Formula; Space group; Case; Theory; Remark; Defect formation enthalpy ΔH_f [eV]
Mg3CdS2Se2; Cmm2; neutral Se vacancy, 32-atom cell, from the pure elements; DFT (r2SCAN); -; 3.8
CaLa5Au6; C2/m, monoclinic; neutral vacancy on the Au sublattice (V(Au)) (next to 6 Au, 2 Ca and 6 La), 24-atom host supercell, chemical potentials taken from the elemental phases; AM05; doubtful: it includes the strain energy of another functional's geometry; 1.9
Zr4MoIn3; P4/mmm, tetragonal; neutral Zr-on-Mo antisite defect (Zr(Mo)), 32-atom host supercell, chemical potentials taken from the elemental phases; DFT (LDA); doubtful: it includes the strain energy of another functional's geometry; 0.3
ordered Sn0.375Si0.625; P3m1, trigonal; neutral vacancy on the Si sublattice (V(Si)) (site 4 of 5), Sn-rich environment, 32 atoms per supercell; DFT-PBEsol; -; -0.4
ZnAl2SeTe3; P1, triclinic; neutral Se-on-Al antisite defect (Se(Al)) (site 1 of 2), 35-atom host supercell, chemical potentials taken from the elemental phases; hybrid DFT (HSE06); doubtful: it includes the strain energy of another functional's geometry; 3.5
PdNiCuIn2; P3m1, trigonal; neutral Cu-on-Pd antisite defect (Cu(Pd)) (next to 3 Cu, 5 In and 3 Ni), 30-atom host supercell, chemical potentials taken from the elemental phases; r²SCAN+rVV10; -; 0.7
GaAl7P7As; Cm; neutral P vacancy (site 7 of 7), 32-atom cell, from the pure elements; hybrid DFT (HSE06); doubtful: it includes the strain energy of another functional's geometry; 4.1
Ba2LuBiO6; C2/m, monoclinic; neutral vacancy on the O sublattice (V(O)) (5-fold site), 30-atom host supercell, chemical potentials taken from the elemental phases; SevenNet-0 (machine-learned potential); -; 2.5
Y2ZrInO; P4/mmm, tetragonal; neutral vacancy on the Zr sublattice (V(Zr)), 30-atom host supercell, chemical potentials taken from the elemental phases; PET-OMat-S (machine-learned potential); -; 0.2
Mo2CrIr5; Amm2, orthorhombic; neutral vacancy on the Mo sublattice (V(Mo)) (next to 2 Cr, 8 Ir and 2 Mo), 32-atom host supercell, chemical potentials taken from the elemental phases; hybrid DFT (HSE06); doubtful: it includes the strain energy of another functional's geometry; 3.5
ordered Ga0.2Al0.8Sb; I-4, tetragonal; neutral vacancy on the Sb sublattice (V(Sb)) (next to 3 Al and 1 Ga), 30-atom host supercell, chemical potentials taken from the elemental phases; PET-OMat-S (machine-learned potential); -; 3.1
Ca2Al3Si4; P21; neutral Al-on-Ca antisite (18-fold site), 36-atom cell, from the pure elements; r²SCAN-L; doubtful: it includes the strain energy of another functional's geometry; 2.1
Pb3SnSe4; Pmn21; neutral Sn-on-Se antisite (site 2 of 3), 32-atom cell, from the pure elements; BEEF-vdW; doubtful: it includes the strain energy of another functional's geometry; 2.3
NaTi2O4; Fd-3m, cubic; neutral vacancy on the Na sublattice (V(Na)), 28-atom host supercell, chemical potentials taken from the elemental phases; DFT-PBEsol; -; 1.6
CsRbAuP; Ama2; neutral Cs interstitial, 32-atom cell, from the pure elements; DFT-PBEsol; doubtful; 2.0
Ca3Mg2Au3; P-31m, trigonal; neutral Ca-on-Au antisite defect (Ca(Au)), 48-atom host supercell, chemical potentials taken from the elemental phases; r²SCAN+D3(BJ); doubtful: it includes the strain energy of another functional's geometry; 2.5